DFT results

1. cubic TiMo$_{2}$Al (space group F-43m): DFT (PBEsol) formation energy -0.19 eV per atom
2. cubic Nb$_{6}$PdGa (space group Pm-3): DFT-LDA (remark: doubtful: it includes the strain energy of another functional's geometry) formation energy -0.18 eV per atom
3. trigonal Zn$_{2}$SnS$_{2}$Se (space group P3m1): DFT-LDA formation energy -0.53 eV per atom
4. Ti2ZrMoN4 (space group P-6m2): HSE06 hybrid DFT (remark: doubtful: it includes the strain energy of another functional's geometry) formation energy -1.18 eV per atom
5. monoclinic Al$_{4}$PN$_{2}$Sb (space group Pm): r2SCAN meta-GGA formation energy -0.72 eV per atom
6. hexagonal MgScAu$_{2}$Si$_{2}$ (space group P-6m2): DFT (PBEsol) formation energy -0.65 eV per atom
7. cubic SrAg$_{5}$ (space group F-43m): mBEEF formation energy -0.19 eV per atom
8. double perovskite NaLa$_{2}$TaO$_{6}$: MACE-MPA-0+D3(BJ) (machine-learned potential) formation energy -3.32 eV per atom
9. rhombohedral Mo$_{4}$S$_{7}$Te (space group R3m): HSE06 hybrid DFT (remark: doubtful: the run may have ended in a false, metastable or unconverged electronic or spin state) formation energy -0.61 eV per atom
10. orthorhombic TiSi$_{3}$O$_{8}$ (space group Pmmm): MS-B86bl formation energy -2.56 eV per atom
11. TaV2Mo5 (space group I4/mmm): r²SCAN+SOC formation energy -0.11 eV per atom
12. Be2Zr (space group P6/mmm): r2SCAN meta-GGA formation energy -0.19 eV per atom
13. BeGeN2 (space group I-42d): DFT (PBEsol) formation energy -0.72 eV per atom
14. tetragonal ZnGa$_{2}$SnN$_{4}$ (space group I-42m): PET-OMat-S (machine-learned potential) formation energy -0.25 eV per atom
15. trigonal RbNaTeI$_{6}$ (space group P312): PBEsol+D4 formation energy -0.96 eV per atom
16. rhombohedral Hf$_{2}$CSn (space group R3m): vdW-DF3-opt1 formation energy -0.84 eV per atom
17. tetragonal CaPtTe (space group I4$_{1}$md): WC formation energy -0.97 eV per atom
18. rhombohedral Ge$_{4}$S$_{3}$Te (space group R3m): PET-OMAD-S (machine-learned potential) formation energy -0.04 eV per atom
19. K3RbSr4Bi4 (space group I4mm): DFT (PBEsol) formation energy -0.67 eV per atom
20. tetragonal LiAg$_{2}$SbS$_{4}$ (space group I-4): HSE06 hybrid DFT formation energy -0.44 eV per atom
21. monoclinic Rb$_{2}$ThAu$_{2}$S$_{4}$ (space group C2/m): r²SCAN+SOC formation energy -1.28 eV per atom
22. monoclinic Te$_{4}$Sb$_{3}$AsI$_{4}$ (space group Cm): rVV10 formation energy -0.38 eV per atom
23. monoclinic RbKAgAs (space group P2$_{1}$/m): DFT-LDA formation energy -0.40 eV per atom
24. orthorhombic CdZnPbO$_{4}$ (space group Imma): DFT (PBEsol) formation energy -1.08 eV per atom
25. trigonal TiTa$_{2}$W$_{3}$N$_{6}$ (space group P3m1): DFT-LDA (remark: doubtful: it includes the strain energy of another functional's geometry) formation energy -1.13 eV per atom
26. trigonal IrPt$_{2}$ (space group P-3m1): LAK formation energy 0.07 eV per atom
27. MgScCo3Ni (space group R3m): vdW-DF2 (remark: doubtful: it includes the strain energy of another functional's geometry) formation energy -0.28 eV per atom
28. orthorhombic SrCaMgAsSb (space group Cmc2$_{1}$): MS1 formation energy -1.05 eV per atom
29. tetragonal Nb$_{3}$B$_{2}$ (space group P4/mbm): DFT (PBEsol) formation energy -0.70 eV per atom
30. La2IrPd (space group Amm2): r²SCAN+D3(BJ) formation energy -0.81 eV per atom
31. antiperovskite Sr$_{3}$SnO (space group Pm-3m): DFT-LDA formation energy -1.73 eV per atom
32. tetragonal Hf$_{2}$RhAu (space group P4/mmm): HSE06 hybrid DFT (remark: doubtful: it includes the strain energy of another functional's geometry) formation energy -0.68 eV per atom